Pd<sub>2</sub>Te<sub>3</sub> (10-10) (R-3), d<sub>slab</sub> = 8.1 Å by r²SCAN => work function 4.80 eV
Y<sub>2</sub>TaPd<sub>9</sub> (P4/mmm), neutral Y-site vacancy (V<sub>Y</sub>), supercell of 24 atoms by HSE => density of states within about 0.4 eV of the Fermi level 0.300 states/eV per atom
Sr<sub>2</sub>Y<sub>2</sub>Au<sub>2</sub>Se<sub>3</sub>S<sub>3</sub> (Pm) by r²SCAN (remark: doubtful: the cell and its end members may not have kept one structure) => energy of mixing from SrYAuSe3 and SrYAuS3 in the P21/m structure 31.33 meV/atom
Ru<sub>5</sub>Si<sub>3</sub> (Pbam) by GGA-PBEsol => density of states within about 0.4 eV of the Fermi level 0.784 states/eV per atom
In<sub>3</sub>Al<sub>2</sub>NP<sub>4</sub> (Cm), neutral H at an interstitial site (H<sub>i</sub>), 30-atom supercell, referenced to the pure elements by HSE (remark: doubtful: it includes the strain energy of another functional's geometry) => formation energy 0.30 eV
MoW<sub>2</sub>Pt<sub>12</sub> (I4/m) by PET-MAD-S 1.6 (machine-learned potential) => elastic Debye temperature 311.3 K
YNiSiN (P4/nmm), (100) surface, 7.2 Å film by r²SCAN => mean distance to the nearest neighbour 2.008 Å, distance between the film's outermost nuclei 5.798 Å, shortest distance between two atoms 1.744 Å
ordered Ba<sub>2</sub>Si<sub>0.5</sub>Ge<sub>0.5</sub> (R-3m), neutral Ba-site vacancy (V<sub>Ba</sub>) (next to 1 Ge and 3 Si), supercell of 24 atoms by GGA-PBEsol (remark: doubtful: the moment doesn't fit the electron count, so bands are partly filled on this k-mesh) => net spin moment of the cell 0.648 μB, largest spin moment on one atom 0.065 μB
ScRh<sub>2</sub>Si<sub>2</sub> (I4/mmm), Ag incorporated on the Rh sublattice (Ag<sub>Rh</sub>), 1 out of 10 by r²SCAN => density of states within about 0.4 eV of the Fermi level 0.444 states/eV per atom
MgZn2P2, (11-20) film, about 8 Å thick (on the ordered crystal's own axes), with Cd for the outermost Zn by HISS+SOC => electron affinity 3.49 eV
CsTlO<sub>2</sub> (R-3m) by WC (remark: without LO-TO splitting) => highest zone-center phonon frequency 399 cm⁻¹
Mn3CuAl4 (P4/mmm), neutral Mn-on-Cu antisite, 32-atom cell, from the pure elements by GGA-PBEsol (remark: doubtful) => formation energy 0.08 eV